First-principles data

gallium(III) phosphide, Ru replacing Ga (Ru_{Ga}), charge -1, spin 1, about C3v symmetry, nucleus: Ru with 4 P at 2.27 to 2.32 Å, part of the defect and with the most spin by PBEsol on HSE06 geometries (remark: transition-metal guests' couplings missed their lab check; the ground state is unsure; the orbital term is left out, and may be large) => isotropic ¹⁰¹Ru hyperfine coupling a 15.0 MHz, axial ¹⁰¹Ru hyperfine coupling b (A∥ = a + 2b) 14.4 MHz
C (Fd-3m), Ru on C's site, charge -1, spin 1/2, about C3v symmetry, nucleus: Ru with 12 C at 1.81 to 2.58 Å, part of the defect and with the most spin by PBEsol on HSE06 geometries (remark: transition-metal guests' couplings missed their lab check; the orbital term is left out, and may be large) => isotropic ¹⁰¹Ru hyperfine coupling a -11.2 MHz, axial ¹⁰¹Ru hyperfine coupling b (A∥ = a + 2b) -41.2 MHz